Crystal  Symmetry  Theory  a-axis length [Å]  Length of lattice vector c [Å]
trigonal Ni₅Pt₃Si₄  P3m1, trigonal  PBEsol  3.904  11.16